Simulation summary

| Formula | Space group | Functional | Mixing energy relative to Cd$_{4}$S$_{2}$SeTe and Zn$_{4}$S$_{2}$SeTe in the Pm structure [meV atom⁻¹] |
|---|---|---|---|
| Zn2Cd2S2SeTe | Pm | PET-MAD-S 1.6 (machine-learned potential) | 15.34 |